Calculated properties

ZnRu2La6 (C2/m, monoclinic) by MACE-MPA-0 (machine-learned potential) -> formation energy -0.22 eV per atom
Ni4MnFe3 (I4/mmm) by PBEsol -> formation energy -0.02 eV per atom